1. low-density a-InGaZnO₄ model with ρ = 5.24 g·cm⁻³, In atom (bonded to 5 O; 3.71 Å from the defect) at an O vacancy holding one H (charge +1; as H on metal; the missing O was bonded to 1 Ga and 2 Zn; nearest metals Ga at 1.9 Å, Zn at 2.1 Å, Zn at 2.2 Å, Zn at 3.0 Å and Ga at 3.0 Å): HSE06 on r2SCAN geometries (remark: such values missed their lab check, which had only other elements; a learned potential made the glass; includes a lasting rearrangement of the glass) ¹¹⁵In quadrupolar coupling constant C_Q 149 MHz